crystal & case & functional & remark & result \\
\hline
substitutional C on an O site with added F near the amorphous Al2O3/amorphous InGaZnO4 interface & at a depth of 1.2 Å in amorphous InGaZnO4 from interface 1 & HISS & one site in one model; the glass itself may hold the carrier; a nearby site is lower; a lower state of another sort isn't counted; includes a wider rearrangement of the stack; an unsure charge correction; its depth differs with its charge; the same calculation in HSE06 missed its lab check & thermodynamic transition level ε(+5/+3) relative to the valence band maximum of amorphous InGaZnO4 3.52 eV \\
Zn on Hf's site near the interface of amorphous HfO2 on amorphous InGaZnO4 & 0.5 Å into the amorphous HfO2 from interface 2, at a site bonded to 8 O & HISS & one site in one model; a metastable level in HSE06; includes a wider rearrangement of the stack; involves a charge at which the stack's own anions bond to each other; not converged with the cell's size; the same calculation in HSE06 missed its lab check & thermodynamic transition level ε(+2/+1) relative to the valence band maximum of amorphous InGaZnO4 2.15 eV; thermodynamic transition level ε(+1/0) relative to the valence band maximum of amorphous InGaZnO4 1.61 eV \\
carbon on the oxygen site near the interface of a-SiO2 on a-InGaZnO4 & at a depth of 1.7 Å in amorphous InGaZnO4 from interface 1 & HISS & one site in one model; a metastable level in HSE06; includes a wider rearrangement of the stack; the same calculation in HSE06 missed its lab check & thermodynamic transition level ε(+3/+2) relative to the valence band maximum of amorphous InGaZnO4 2.27 eV \\